Calculated properties

| compound | functional | remark | energy of the substitutional Mg above the most stable state of Mg there [eV] | energy of the pair of substitutional Mg and a vacancy on Cu sites above the most stable state of Mg there [eV] |
|---|---|---|---|---|
| grain-boundary diffusion of Mg along the Σ11 (113)[1-10] symmetric tilt boundary of fcc Cu | RPBE | the same calculation in r2SCAN missed its lab check | 0.00 | 0.38 |